{"formula": "HfNi6Al", "sg": "Amm2", "case": "same cell size and shape as HfPd6Al", "xc": "DFT-r2SCAN", "mean distance to the nearest neighbour [Å]": 2.711, "mean distance from the Ni site to its 12 nearest neighbours [Å]": 2.780}